Formula & Space group & System & Method & Remark & Result \\
\hline
HgKAs (11$\bar{2}$0) surface & P6$_{3}$/mmc & 9.0 Å thick film & DFT (PBEsol) & - & electron affinity χ 3.09 eV \\
orthorhombic zinc monoantimonide (001) surface & Pbca & 4.0 Å thick film & DFT (PBEsol) & - & electron affinity χ 3.68 eV \\
In$_{2}$CTe & R3m & substitutional Zn on the In site (Zn$_{\mathrm{In}}$) (3-fold site), 7.14% Zn doping & DFT (PBEsol) & - & DOS near E$_{F}$ (about ±0.4 eV) 0.134 states/eV per atom \\
SnKAs & - & (10$\bar{1}$0)-oriented film, thickness ~7 Å, Sb replacing the outermost As atoms & PBE0@PBE & - & electron affinity χ 2.56 eV \\
Mn$_{2}$PAs & Pmc2$_{1}$ & - & DFT (PBEsol) & - & cell parameter a 3.249 Å; lattice parameter b 5.906 Å; c lattice constant 5.278 Å; mass density 7.076 g/cc; avg. NN distance r$_{NN}$ 2.284 Å; minimum atomic pair distance r$_{min}$ 2.242 Å \\
Ta$_{3}$ZrC$_{4}$ & P2$_{1}$/m & neutral C vacancy defect (Vac$_{\mathrm{C}}$) (next to 3 Ta and 3 Zr), supercell size: 32 atoms, reference: pure elements & DFT (r2SCAN) & - & defect formation enthalpy ΔH$_{f}$ 1.17 eV \\
ScGaO$_{3}$ (100) surface & C2/m & 6.3 Å thick film & DFT (PBE) & - & ionisation energy 6.63 eV \\
Zn$_{4}$Te$_{3}$S & P$\bar{4}$3m & - & DFT (r2SCAN) & - & maximum phonon frequency at Γ (simulation cell) 255.2 1/cm; excess enthalpy over a mechanical mixture of F$\bar{4}$3m ZnTe and F$\bar{4}$3m ZnS 46.47 meV/atom \\
Zr$_{3}$GeO$_{8}$ & Cmmm & substitutional In on the Zr site (In$_{\mathrm{Zr}}$) (site 1 of 2), sublattice concentration 1/12 & DFT (PBEsol) & - & cell parameter a 6.714 Å; lattice parameter b 6.722 Å; c lattice constant 6.338 Å; mean dopant-site bond length (CN = 6) 2.161 Å; volume change per atom 0.345 % \\
ThGeSe & I4/mmm & neutral interstitial O (O$_{\mathrm{i}}$), supercell size: 30 atoms, reference: pure elements & DFT (PBEsol) & doubtful & defect formation enthalpy ΔH$_{f}$ -2.85 eV \\
rock salt stannous telluride & - & substitutional Ga on the Sn site (Ga$_{\mathrm{Sn}}$), sublattice concentration 1/16 & DFT (r2SCAN) & doubtful & ΔE$_{sub}$ -0.21 eV \\
SrBaF$_{4}$ & R$\bar{3}$m & - & DFT (PBEsol) & - & Voigt–Reuss–Hill shear modulus 30.14 GPa; Hill-averaged Young's modulus 79.07 GPa; C$_{11}$ 107.9 GPa; C$_{12}$ 52.05 GPa; C$_{13}$ 50.19 GPa \\
TaTiGaO$_{6}$ & P4$_{2}$nm & - & DFT (PBE) & - & cell parameter a 4.682 Å; c lattice constant 9.065 Å \\
Zn$_{2}$CdMgO$_{4}$ & Amm2 & - & DFT (r2SCAN) & - & mean atomic volume 13.4 Å3/atom \\
ZnCd$_{5}$Se$_{3}$Te$_{3}$ & Cm & - & DFT (r2SCAN) & - & formation energy per atom -0.64 eV per atom \\
MgNa$_{2}$Cl$_{4}$ (100) surface & Pbam & 6.9 Å thick film & DFT (PBEsol) & - & electron affinity χ 2.82 eV \\
LaFe4P12 & Im-3 & S substituting for P, 1 in 24 & DFT (LDA) & doubtful & DOS near E$_{F}$ (about ±0.4 eV) 0.169 states/eV per atom \\
BeTeO4 & I-4 & Au substituting for Be, 1 in 5 & DFT (r2SCAN) & - & mean dopant-site bond length (CN = 4) 2.113 Å; volume change per atom 7.776 % \\
WTiC (11$\bar{2}$0) surface & P3m1 & 7.5 Å thick film & DFT (PBE) & - & avg. NN distance r$_{NN}$ 2.067 Å; geometric slab thickness excluding atomic radii 6.026 Å; minimum atomic pair distance r$_{min}$ 2.009 Å \\
β-LiAl & Fd-3m & neutral Al vacancy, 32-atom cell & rSCAN & - & DOS near E$_{F}$ (about ±0.4 eV) 0.166 states/eV per atom \\
Mg5ZnO6 & Cm & neutral O vacancy (site 2 of 6), 36-atom cell & PBE+D3(BJ) & - & calculated largest E$_{g}$ near the Fermi energy 1.554 eV; calculated E$_{gap}$ (HOMO-LUMO) 1.554 eV \\
H-phase AlTi$_{2}$N (11$\bar{2}$0) surface & - & 7.5 Å thick film & DFT (PBE) & - & surface formation energy 2.22 J/m2 \\
GaAlN2 & Pmn21 & Fe substituting for Ga, 1 in 8 & DFT (PBEsol) & - & total spin magnetic moment of the cell 5 μ_B; largest atomic spin magnetic moment 3.716 μ_B \\
Sc$_{2}$Y$_{2}$Si$_{3}$ & P$\bar{6}$m2 & neutral interstitial Si (Si$_{\mathrm{i}}$), 28-site supercell & DFT (PBEsol) & - & DOS near E$_{F}$ (about ±0.4 eV) 0.610 states/eV per atom \\